DFT results

Calculations on BiSnF7 in P21/c with r²SCAN yield an elastic stiffness C46 of -19.6 GPa. With r2SCAN+rVV10, we obtain for Zn2P2Se6 in C2/m, #12 an elastic stiffness C44 of 7.3 GPa, an elastic stiffness C55 of 6.9 GPa, an elastic stiffness C66 of 35.7 GPa, an elastic stiffness C15 of 2.6 GPa, an elastic stiffness C25 of -2.8 GPa and an elastic stiffness C35 of -0.4 GPa. Calculations on Ca12Be17O29 in F-43m, #216 with r²SCAN yield an elastic stiffness C11 of 201 GPa, an elastic stiffness C12 of 68.6 GPa and an elastic stiffness C44 of 65.9 GPa. With r²SCAN, we obtain for SrAg3O4 in Pm-3n, #223 an elastic stiffness C11 of 179 GPa, an elastic stiffness C12 of 104 GPa and an elastic stiffness C44 of 31.5 GPa. Calculations on Mg4Pt2InSi in P-6m2 with r²SCAN yield an elastic stiffness C11 of 197 GPa, an elastic stiffness C12 of 111 GPa, an elastic stiffness C13 of 30.8 GPa, an elastic stiffness C33 of 165 GPa and an elastic stiffness C44 of 46.8 GPa. Calculations on SrAg2InAl in Imm2, #44 with r²SCAN yield an elastic stiffness C11 of 89.0 GPa, an elastic stiffness C12 of 24.9 GPa, an elastic stiffness C13 of 51.5 GPa, an elastic stiffness C22 of 88.1 GPa, an elastic stiffness C23 of 51.1 GPa and an elastic stiffness C33 of 76.1 GPa. With r²SCAN, we obtain for Zr3MoAl8 in R3m an elastic stiffness C11 of 257 GPa, an elastic stiffness C12 of 65.3 GPa, an elastic stiffness C13 of 70.3 GPa, an elastic stiffness C33 of 250 GPa, an elastic stiffness C44 of 98.8 GPa and an elastic stiffness C14 of 4.3 GPa. Calculations on TiNb4V in P-1, #2 with r²SCAN yield an elastic stiffness C24 of -11.4 GPa, an elastic stiffness C25 of -7.9 GPa, an elastic stiffness C26 of -3.8 GPa, an elastic stiffness C34 of 10.7 GPa, an elastic stiffness C35 of 3.6 GPa and an elastic stiffness C36 of -1.7 GPa.